{"formula": "AlN, layered hexagonal, buckling suppressed by constraint, cation-site dopants Ga (16.7%) and Gd (16.7%)", "case": "stress-free, one quasi-random Al32Ga8Gd8N48 cell", "xc": "GGA-PBEsol", "remark": "not checked against measurements", "lattice parameter a [angstrom]": 3.438, "c-axis lattice constant [angstrom]": 4.412}
{"formula": "monoclinic hafnium oxide", "case": "La substituting for Hf neighboring S substituting for O, charge 0, spin 1/2, on the O site with 3 Hf at a mean 2.08 Å, about C1 symmetry, nucleus: La with 6 O at 2.24 to 2.45 Å and 1 S at 2.94 Å, part of the defect, 2.94 Å from the atom with the most spin", "xc": "DD-PBE0 on HSE06 geometries", "remark": "this charge is never the stable one; the isotropic part lacks core polarization", "isotropic part of the ¹³⁹La hyperfine tensor [MHz]": 47.3, "axial component T of the ¹³⁹La A-tensor (A∥ = a_iso + 2T) [MHz]": 16.3}
{"formula": "bixbyite indium oxide", "sg": "Ia-3", "case": "Mg substituting for In neighboring Sn substituting for In, charge +1, spin 1/2, on the In site with 6 O at a mean 2.18 Å and the In site with 6 O at a mean 2.19 Å, about C1 symmetry, nucleus: In with 6 O at 2.16 to 2.29 Å, 2.29 Å from the atom with the most spin", "xc": "DD-PBE0 on HSE06 geometries", "remark": "the isotropic part lacks core polarization", "indium-115 isotropic HFC constant [MHz]": -57.1, "anisotropic ¹¹⁵In hyperfine interaction constant b (A∥ = a + 2b) [MHz]": -2.07}
{"formula": "(2×1) Ge(100) with one iodine atom chemisorbed on each atom of the surface dimers", "case": "etch step (*Ge)2(*GeI)GeI + HI(g) → (*Ge)(*GeI)GeI2 + *GeH (HI breaking the Ge-Ge back bond), 1.28 nm² cell", "xc": "transition-state theory on HSE06-D3(BJ)//r2SCAN+rVV10", "remark": "r2SCAN+rVV10 missed its lab check on barriers; a higher saddle may lie on the way; a lower path may exist", "log10 of the reaction rate per free site in s⁻¹ from the gas phase at 1 Torr and 25 °C": -32.4, "log10 of the reaction rate per free site in s⁻¹ from the gas phase at 1 Torr and 250 °C": -17.3, "log10 of the reaction rate per free site in s⁻¹ from the gas phase at 1 Torr and 600 °C": -9.0, "log10 of the forward rate constant (s⁻¹) at 25 °C, starting from the adsorbed reactant": -28.0, "log10 of the forward rate constant (s⁻¹) at 250 °C, starting from the adsorbed reactant": -11.0, "log10 of the forward rate constant (s⁻¹) at 600 °C, starting from the adsorbed reactant": -1.9}
{"formula": "one Ag atom adsorbed on the Pt(111) slab with an applied equibiaxial tensile strain of 3%", "xc": "transition-state theory on r2SCAN+rVV10 with PBEsol's prefactor", "remark": "not checked against measurements; the slab's magnetism may be an artefact", "Γ_hop per path in the easiest direction at 25 °C [s⁻¹]": 5.7e+09, "Γ_hop per path in the easiest direction at 100 °C [s⁻¹]": 1.8e+10, "Γ_hop per path in the easiest direction at 250 °C [s⁻¹]": 6.7e+10}
{"formula": "α-cristobalite SiO2(101) with 4.9 single silanols per nm²", "case": "C atom (in a molecule with no bond to the surface; bonded to 2 H, N and C; one of 2 alike) of intact adsorbed tetramethylethylenediamine, coverage 0.61 per nm²", "xc": "HSE06 ΔSCF on r2SCAN+rVV10 geometries", "remark": "its lab check passed, but had no case like this", "BE(C 1s) relative to E_vac of the surface prior to adsorption (single-line experimental calibration) [eV]": 292.04}
{"formula": "amorphous form of Ga2O3", "case": "O atom (bonded to 3 Ga; 3.91 Å from the defect) at interstitial H (charge -1; as a hydroxyl; nearest metals Ga at 2.5 Å, Ga at 2.5 Å, Ga at 2.8 Å, Ga at 2.9 Å and Ga at 3.1 Å)", "xc": "r²SCAN", "remark": "not checked against measurements; a learned potential made the glass; metals trap two of the electrons; without the cell's charged background, about 0.2 eV higher per unit of positive charge; with the core hole its sign may differ", "initial-state chemical shift of the O 1s binding energy from its mean in the defect-free film [eV]": -0.20, "initial-state contribution to the O 1s binding energy shift, referenced to the same atom with no defect present [eV]": -0.37}
{"formula": "clean rutile-type SnO2(110)", "case": "etch step *SnBr2 + HBr(g) → *SnBr2-Br + H (on 1 O) (HBr splitting its H-Br bond; once the site has reacted with 2 HBr), 1.29 nm² cell", "xc": "HSE06-D3(BJ)//r2SCAN+rVV10", "remark": "sensitive to the slab's thickness", "calculated electronic band gap of the thin slab prior to the step, with surface states included [eV]": 1.90, "vacuum-referenced highest occupied eigenvalue of the slab prior to the step [eV]": -8.02, "E_LUMO (slab, before reaction, vs. vacuum) [eV]": -6.12}
{"formula": "the aqueous cleavage of the Ge-H bond of GeH(SiH3)2-H (a cluster model of SiGe) by HF2⁻ with NH4⁺", "case": "3 further explicit waters, etchant at 1 mol/L, its parts already together, direct path with no adduct", "xc": "ωB97M-V/C-PCM//B3LYP-D4", "remark": "this method missed its lab check; ωB97M-V's barriers for Ge and SiGe are far above those from measured etch rates", "Gibbs free energy barrier at 25 °C (largest rise from the reactants or any preceding minimum) [kJ mol⁻¹]": 139.8, "lg(k/s⁻¹) per bond from Eyring theory at 25 °C and c(preassociated etchant) = 1 mol/L": -11.7}
{"formula": "single indium vacancy near the interface of fully strained In0.5Ga0.5As on (001)-oriented InP", "case": "2.2 Å into the In0.5Ga0.5As from interface 1, at a site bonded to 4 As", "xc": "r²SCAN", "remark": "one site in one model; the defect moves or rebonds away from this site; not converged with the cell's size; the same calculation in HSE06 missed its lab check", "effective correlation energy U_eff at charge state +1 [eV]": 1.05}
{"formula": "Ru(acac)2(CO)2 adsorbed on Ru(10-15) precovered with 4.1 CH3 per nm²", "case": "1.69 nm² cell, acac: acetylacetonate", "xc": "rev-vdW-DF2", "remark": "this method missed its lab check on clean surfaces; an adsorbed state may be short-lived", "E_ads − E_ads(clean surface), positive if weaker [eV]": 1.01}
{"formula": "clean Ta(110)", "case": "surface Ta atom (bonded to 10 Ta, and to 3 C and Ru of the adsorbate; 0.1 Å above the adsorbate-free surface's top heavy atom) beside reacted Ru(EtCp)2 (split into C14H17Ru (on Ta) and H (on Ta)), coverage 0.81 per nm²", "xc": "PBEsol ΔSCF on r2SCAN+rVV10 geometries", "remark": "its lab check passed, but had no case like this; other products may be lower", "binding energy of the Ta 4f7/2 photoemission line (zero at the Fermi level, calibrated using one measured line) [eV]": 22.19, "EB(Ta 4f7/2) − EB(substrate Ta 4f7/2) [eV]": 0.62}
{"formula": "reaction TiCl4(g) + 1/2 H2(g) + NH3(g) → TiN(s) + 4 HCl(g)", "xc": "rev-vdW-DF2", "remark": "this method missed its lab check, putting depositions too far uphill", "reaction energy (electronic) [eV]": 1.82, "thermodynamic driving force as ΔG of reaction at 200 °C, each gas at 1 bar [eV]": 0.72, "thermodynamic driving force as ΔG of reaction at 300 °C, each gas at 1 bar [eV]": 0.55, "thermodynamic driving force as ΔG of reaction at 400 °C, each gas at 1 bar [eV]": 0.38}
{"formula": "4H-silicon carbide", "case": "Sc substituting for Si neighboring a C vacancy, on the hexagonal site of C and the quasi-cubic site of Si, net spin 0 μB at charge +1 and 1 μB at charge 0", "xc": "HISS", "remark": "such values missed their lab check", "spectral width of the emission at T = 0 K (e⁻ capture, initial q = +1) [eV]": 0.37, "luminescence band width at 0 K for capture of a hole by the defect with charge 0 [eV]": 0.42}
{"formula": "aluminum nitride (AlN)", "case": "Sb substituting for N, charge +1, spin 1/2, about C3v symmetry, nucleus: Al with 4 N at 1.88 to 1.90 Å, 3.56 Å from the atom with the most spin, mean of 6 alike", "xc": "r2SCAN on HSE06 geometries", "remark": "the isotropic part lacks core polarization", "²⁷Al Fermi contact coupling A_iso [MHz]": -2.57, "axial part b of the aluminum-27 hyperfine interaction (A∥ = A_iso + 2b) [MHz]": 0.26}
{"formula": "carbon (C)", "sg": "Fd-3m", "case": "Pd at a substitutional site, charge -2, spin 1, about C3v symmetry, nucleus: C with 4 C at 1.52 to 1.55 Å, 3.93 Å from the atom with the most spin, mean of 6 alike", "xc": "HSE", "isotropic ¹³C hyperfine coupling constant [MHz]": 20.1, "¹³C anisotropic hyperfine parameter b (A∥ = a + 2b) [MHz]": 1.52, "local spin population from Voronoi analysis [electrons]": 0.027, "site-projected net spin of s character (PAW sphere) [electrons]": 0.005, "integrated p spin density inside the atomic PAW sphere [electrons]": 0.014}
{"formula": "gallium arsenide (GaAs)", "case": "Fe interstitial defect, charge +1, spin 3/2, about C3v symmetry, nucleus: Ga with 4 As at 2.45 to 2.47 Å, 4.74 Å from the atom with the most spin, mean of 3 alike", "xc": "PBEsol on HSE06 geometries", "remark": "the isotropic part lacks core polarization", "isotropic hyperfine parameter a(⁶⁹Ga) [MHz]": 6.93, "dipolar hyperfine coupling T(⁶⁹Ga) (A∥ = A_iso + 2T) [MHz]": 0.66}
{"formula": "SiMe3(NHSiMe3) adsorbed on bare bixbyite Y2O3(111)", "case": "coverage 0.52 per nm², intact", "xc": "HSE06-D3//r2SCAN+rVV10", "remark": "not checked against measurements", "ΔE_ads (negative means binding) [eV]": -1.88}
{"formula": "gas-phase dipolar dissociation e⁻ + Mo(C4H6)(CO)2 → Mo(C4H6)(CO)⁻ + CO⁺ + e⁻", "case": "ligand: butadiene", "xc": "CCSD(T)//ωB97X-D3(BJ)", "remark": "not checked against measurements; a ground state's spin is unsure", "minimum energy thermochemically required for the reaction at 0 K [eV]": 14.90}
{"formula": "a-InZnO (In:Zn = 2:1)", "case": "O atom (bonded to 1 In and 2 Zn; 3.46 Å from the defect) at an O vacancy holding one H (charge +1; as H on metal; the missing O was bonded to 3 In and 1 Zn; nearest metals In at 2.0 Å, Zn at 2.2 Å, In at 2.2 Å, In at 2.7 Å and Zn at 3.3 Å)", "xc": "HSE06 on r2SCAN geometries", "remark": "such values missed their lab check; a learned potential made the glass", "electric quadrupole coupling constant C_Q of the O-17 nucleus [MHz]": 2.49}
{"formula": "C-type lanthanum oxide", "case": "Sb substituting for La, on the 8a site with 6 O neighbours at a mean 2.45 Å", "xc": "r²SCAN", "antimony Bader net charge at a total defect charge of +2 [e]": 2.96, "antimony Bader net charge at a total defect charge of 0 [e]": 1.86, "antimony Bader net charge at a total defect charge of -2 [e]": 0.65}
{"formula": "clean Al(111)", "case": "band of the antisymmetric N-C stretch of CH3 bonded to N (mixed with the rock of CH3 bonded to N; the higher in wavenumber of 2 such; one mode per cell) at the reacting site before the step SiMe3* → SiMe2* + Me* (earlier: SiMe3(NMe2) dissociates at its bond to NMe2), 1.1 nm² cell", "xc": "GGA-PBEsol", "remark": "such values missed their lab check in r2SCAN+rVV10", "harmonic frequency [1/cm]": 1110}
{"formula": "amorphous InGaZnO4 slab bearing 6.9 OH per square nanometer of surface", "case": "band of the Ga-O stretch of OH bonded to Ga (the lower in wavenumber of 2 such; one mode per cell) at the reacting site after the step O-H* + AlMe3 → O-AlMe2* + CH4, 1.2 nm² cell", "xc": "rev-vdW-DF2", "remark": "such values missed their lab check in r2SCAN+rVV10; one small patch, and a learned potential made the glass; the product may have lower forms", "harmonic frequency [1/cm]": 584}
{"formula": "zinc-blende boron nitride", "case": "S substituting for N neighboring Si substituting for B, charge 0, atom: N with 2 B at 1.42 Å and 1 Si at 1.64 Å, 1.6 Å from the defect", "xc": "PBEsol ΔSCF on r2SCAN geometries", "remark": "such values missed their lab check", "EB(N 1s) − EB(N 1s, perfect crystal) [eV]": -2.65}
{"formula": "amorphous In-Ga-Zn oxide (In:Ga:Zn = 2:1:2)", "case": "In atom (neighbours O at 2.07, 2.16, 2.21 and 2.52 Å; H at 1.76 Å; nearest metal Ga at 3.08 Å; 1.76 Å from the defect) at an O vacancy holding one H (charge +1; as H on metal; the missing O was bonded to 2 In and 1 Zn; nearest metals In at 2.1 Å, Zn at 2.5 Å, Zn at 2.6 Å, In at 2.7 Å and Zn at 3.2 Å)", "xc": "r²SCAN", "remark": "not checked against measurements; a learned potential made the glass; without the cell's charged background, about 0.2 eV higher per unit of positive charge; with the core hole its sign may differ", "initial-state chemical shift of the In 1s binding energy from its mean in the defect-free film [eV]": 0.44, "initial-state contribution to the In 1s binding energy shift, referenced to the same atom with no defect present [eV]": 0.30}
{"formula": "the aqueous cleavage of the Si-C bond of Si(OH)3-CH3 (a cluster model of a low-k organosilicate) by HF", "case": "1 further explicit water, etchant at 1 mol/L, associative path", "xc": "PBE0-D3(BJ)/SMD//B3LYP-D4", "remark": "this method missed its lab check", "Gibbs free energy of association of the separated reactants into the reactant complex at 25 °C [kJ mol⁻¹]": 15.7, "G(TS1) − G(separated reactants) for Si–F formation at 25 °C [kJ mol⁻¹]": 170.8, "relative Gibbs energy of the intermediate adduct (25 °C, separated reactants taken as zero) [kJ mol⁻¹]": 149.3, "ΔG_TS2 relative to the free reactants (Si-C breaking with H transfer, T = 25 °C) [kJ mol⁻¹]": 160.4, "Gibbs free energy of the product complex relative to the separated reactants at 25 °C [kJ mol⁻¹]": -85.2}
{"formula": "reaction of adsorbed MoI4 with adsorbed H to give adsorbed MoI3 and adsorbed HI on Mo(110) pre-covered with 10.7 H atoms per nm²", "case": "1.12 nm² cell", "xc": "rev-vdW-DF2", "remark": "this method missed its lab check on clean surfaces' barriers; it may split as it lands; the barrier may be too high, as the path starts above the reactants' lowest state; close to its periodic image, so may depend on the cell's size; only an estimate, as no saddle converged", "ΔE‡ from the separately adsorbed reactants [eV]": 2.43}
{"formula": "rhodium silicide (RhSi)", "sg": "Pnma", "case": "Re diffusing by the vacancy mechanism, on Rh's site, paired with a vacancy of Rh, axes b < a < c", "xc": "r²SCAN", "Bader charge on Re in the most stable configuration [e]": -0.63, "magnetic moment of Re in the lowest-energy state [μB]": 0, "relaxation volume in the lowest-energy state [Å3]": -2.3, "shortest Re-Si distance in the lowest-energy state [angstrom]": 2.41, "shortest Re-Rh distance in the lowest-energy state [angstrom]": 2.97}
{"formula": "additional H atom in a-Ta50C25N25", "case": "in one cell, at the highest saddle of the easiest endless path, with nearby atoms Ta 1.74, Ta 1.75, N 1.89, Ta 2.06 Å away", "xc": "r²SCAN", "remark": "a learned potential made the glass", "Bader charge QB of hydrogen [e]": -0.59, "estimated partial volume per H atom [Å3]": 3.1, "largest displacement of any host atom (here Ta) [angstrom]": 0.09}
{"formula": "bare NiSi(010), in the setting Pnma, whose b is the shortest axis", "case": "O atom (bonded to H and C, and to Si of the surface) of intact adsorbed tBuOH, coverage 0.89 per nm²", "xc": "RPBE ΔSCF on r2SCAN+rVV10 geometries", "remark": "not checked against measurements; the thin slab distorts; the surface is metastable, as it has a lower form", "core-level O 1s binding-energy shift (relative to O bonded to H and C in gaseous tBuOH, after adding the adsorbate-free surface's work function) [eV]": -0.07}
{"formula": "(0001) face of beta-Si3N4 carrying 6.0 NH2 sites and 6.0 NH sites per nm²", "case": "band of the scissor of NH2 bonded to Si (the lower in wavenumber of 2 such; one mode per cell) at the reacting site after the step N-H* + N-Hf(NH2)3* → (N)2Hf(NH2)2* + NH3 (earlier: HfCl4 binds at N-H and loses Cl as HCl, then NH3 replaces the grafted group's Cl with NH2, releasing HCl (three times)), 1.5 nm² cell", "xc": "GGA-PBEsol", "remark": "not checked against measurements; the product may have lower forms; rough, from few k-points", "absolute IR intensity A per cell (E ∥ surface, both directions summed) [km/mol]": 2.0}
{"formula": "Ni2Al3", "sg": "P-3m1", "case": "Be diffusing by the vacancy mechanism, on Ni's site, paired with a vacancy of Ni", "xc": "PBEsol on r2SCAN geometries", "remark": "the same calculation in r2SCAN missed its lab check; the whole cell distorts, so it may depend on the cell's size; an upper bound", "Q at fixed vacancy concentration [eV]": 2.48}